Calculated properties

Formula  Space group  expt.  Theory  Result
chalcopyrite CuGaS2  I-42d, No. 122  density = 4.35 g/cm³ (chalcopyrite)  r2SCAN+rVV10  calculated density 4.46 g/cc; energy above the convex hull of competing phases -67 meV per atom; energy of cohesion 4.04 eV/atom
monoclinic SrCu(SeO3)2  C2/c, No. 15  -  r²SCAN  calculated density 4.39 g/cc; energy above the convex hull of competing phases -11 meV per atom; energy of cohesion 4.22 eV/atom
K2Si2O5  Cccm  K2Si2O5 (amorphous): density = 2.468 g/cm³  r²SCAN  calculated density 2.39 g/cc; energy above the convex hull of competing phases 40 meV per atom; energy of cohesion 5.50 eV/atom
hexagonal ThPtP  P-6m2, No. 187  -  PBEsol  calculated density 12.80 g/cc; density of states at the Fermi energy 0.66 per eV per atom
orthorhombic ReO3  Pmmm, No. 47  ReO3 (Pm-3m): density = 7.43 g/cm³  r²SCAN  calculated density 7.07 g/cc; energy above the convex hull of competing phases 31 meV per atom; energy of cohesion 5.75 eV/atom; density of states at the Fermi energy 0.26 per eV per atom
(AsCl3)(AsOCl3)  P-1  -  PBE+D3  calculated density 2.59 g/cc
monoclinic CuPaO3  C2/m, No. 12  -  r²SCAN  calculated density 6.57 g/cc; energy of cohesion 6.45 eV/atom
rhombohedral In4BrCl3  R3, No. 146  -  r2SCAN+rVV10  calculated density 4.54 g/cc; energy of cohesion 2.91 eV/atom
rhombohedral Ca5Lu3As6  R3, No. 146  -  r²SCAN  calculated density 5.85 g/cc; energy above the convex hull of competing phases 64 meV per atom; energy of cohesion 4.31 eV/atom; density of states at the Fermi energy 0.41 per eV per atom
MnCoIrSi  P42/mmc  -  r²SCAN  calculated density 11.21 g/cc; energy above the convex hull of competing phases 38 meV per atom; energy of cohesion 5.47 eV/atom; density of states at the Fermi energy 0.19 per eV per atom
triclinic Ba2LaReO6  P-1, No. 2  -  r²SCAN  calculated density 7.29 g/cc; energy above the convex hull of competing phases 31 meV per atom; energy of cohesion 6.08 eV/atom; density of states at the Fermi energy 0.21 per eV per atom
rhombohedral Cr2O3  R-3c, No. 167  density = 5.21 g/cm³ (specific gravity), cohesive energy = 5.57 eV per atom (rhombohedral, atomization enthalpy at 298 K, thermochemical cycle)  r²SCAN  calculated density 5.24 g/cc; energy above the convex hull of competing phases -169 meV per atom; energy of cohesion 5.53 eV/atom
tetragonal TlGaTe2  I4/mcm, No. 140  -  PBE  calculated density 6.79 g/cc; energy above the convex hull of competing phases -55 meV per atom; energy of cohesion 2.73 eV/atom
Li2NdSi2  P4/mmm  -  PBE  calculated density 3.65 g/cc; energy above the convex hull of competing phases 97 meV per atom; density of states at the Fermi energy 0.50 per eV per atom
monoclinic Nb(BF4)F4  P2/c, No. 13  -  r²SCAN  calculated density 2.71 g/cc; energy above the convex hull of competing phases 53 meV per atom; energy of cohesion 5.12 eV/atom
monoclinic AgBi3Te3S2  C2/m, No. 12  -  PBE  calculated density 7.01 g/cc; energy above the convex hull of competing phases 42 meV per atom; energy of cohesion 2.83 eV/atom; density of states at the Fermi energy 0.02 per eV per atom
rhombohedral CrTcCl6  R3, No. 146  -  r2SCAN+U  calculated density 3.11 g/cc; energy above the convex hull of competing phases 18 meV per atom
tetragonal CaNiSi  P4/nmm, No. 129  -  r²SCAN  calculated density 3.82 g/cc; energy above the convex hull of competing phases 15 meV per atom; energy of cohesion 4.38 eV/atom; density of states at the Fermi energy 0.64 per eV per atom
LiCaC2N  P1  -  r²SCAN  calculated density 2.16 g/cc; energy of cohesion 5.22 eV/atom
CaLaMgAg  F-43m  -  r²SCAN  calculated density 4.52 g/cc; energy above the convex hull of competing phases 59 meV per atom; energy of cohesion 2.81 eV/atom; density of states at the Fermi energy 0.64 per eV per atom
triclinic C3H2N2Cl12  P1, No. 1  -  r2SCAN+D4  calculated density 1.95 g/cc
cubic ZrTiRe2  Fm-3m, No. 225  -  r²SCAN  calculated density 12.99 g/cc; energy of cohesion 6.65 eV/atom; density of states at the Fermi energy 0.62 per eV per atom
Cs3Au3Sb2  Cmcm  -  r²SCAN  calculated density 6.29 g/cc; energy above the convex hull of competing phases -44 meV per atom
cubic LiAg3TiSe4  P-43m, No. 215  -  r2SCAN+rVV10  calculated density 5.14 g/cc; energy of cohesion 3.66 eV/atom
CaO2  Pnma  CaO2 (I4/mmm): density = 3.23 g/cm³  r²SCAN  calculated density 3.14 g/cc; energy above the convex hull of competing phases 83 meV per atom; energy of cohesion 4.66 eV/atom
cubic K4SrU3O12  Im-3m, No. 229  -  PBE  calculated density 5.66 g/cc; energy above the convex hull of competing phases -12 meV per atom; energy of cohesion 5.90 eV/atom
triclinic Bi2Si2O7  P-1, No. 2  -  PBE  calculated density 6.23 g/cc; energy above the convex hull of competing phases 35 meV per atom; energy of cohesion 5.35 eV/atom
rhombohedral NaIO3  R3m, No. 160  NaIO3 (orthorhombic, Pnma): density = 4.277 g/cm³  r2SCAN+rVV10  calculated density 3.82 g/cc; energy above the convex hull of competing phases 113 meV per atom; energy of cohesion 3.12 eV/atom
orthorhombic SrZn2OS2  Pmn2_1, No. 31  -  PBE  calculated density 4.11 g/cc; energy above the convex hull of competing phases -24 meV per atom; energy of cohesion 3.67 eV/atom
monoclinic NiMnO(PO4)  C2/c, No. 15  -  r2SCAN+U  calculated density 4.27 g/cc
orthorhombic Li3BaCuSe3  Pmm2, No. 25  -  r2SCAN+rVV10  calculated density 4.72 g/cc; energy above the convex hull of competing phases 28 meV per atom; energy of cohesion 3.82 eV/atom
orthorhombic VOF  Pmn2_1, No. 31  VOF (rutile, P42/mnm): density = 4.41 g/cm³ (X-ray density, X-ray cell)  r2SCAN+rVV10  calculated density 4.42 g/cc; energy above the convex hull of competing phases -38 meV per atom; energy of cohesion 5.90 eV/atom